Simulation summary

We ran r2SCAN+rVV10 on monoclinic SbBO3 (No. 14) and found that its mean phonon frequency (Sb) is 160 cm-1, its mean phonon frequency (B) is 886 cm-1 and its mean phonon frequency (O) is 478 cm-1. When In3GeO6 (Cmc21) is calculated with DFT (r2SCAN), the mean phonon frequency (In) is 149 cm-1, the mean phonon frequency (Ge) is 276 cm-1 and the mean phonon frequency (O) is 388 cm-1. We ran DFT (r2SCAN) on monoclinic Cu2MgIn2S5 (No. 8) and found that its mean phonon frequency (Cu) is 106 cm-1, its mean phonon frequency (Mg) is 259 cm-1, its mean phonon frequency (In) is 124 cm-1 and its mean phonon frequency (S) is 258 cm-1. We ran DFT (r2SCAN) on monoclinic sodium orthoantimonate (Na3SbO4) (No. 13) and found that its mean phonon frequency (Na) is 214 cm-1, its mean phonon frequency (Sb) is 231 cm-1 and its mean phonon frequency (O) is 431 cm-1. When hexagonal ordered W0.25Mo0.75Te0.5Se1.5 (No. 187) is calculated with r2SCAN+rVV10, the mean phonon frequency (W) is 161 cm-1, the mean phonon frequency (Mo) is 222 cm-1, the mean phonon frequency (Te) is 145 cm-1 and the mean phonon frequency (Se) is 189 cm-1. We ran DFT (r2SCAN) on orthorhombic BaAg2TiO4 (No. 23) and found that its mean phonon frequency (Ag) is 96 cm-1, its mean phonon frequency (Ba) is 88 cm-1, its mean phonon frequency (Ti) is 350 cm-1 and its mean phonon frequency (O) is 361 cm-1. When double perovskite Sr2NdBiO6 is calculated with DFT (r2SCAN), the mean phonon frequency (Sr) is 128 cm-1, the mean phonon frequency (Nd) is 147 cm-1, the mean phonon frequency (Bi) is 163 cm-1 and the mean phonon frequency (O) is 359 cm-1. When Gd2Ru2O7 (Fd-3m) is calculated with DFT (r2SCAN), the mean phonon frequency (Gd) is 125 cm-1, the mean phonon frequency (Ru) is 242 cm-1 and the mean phonon frequency (O) is 430 cm-1.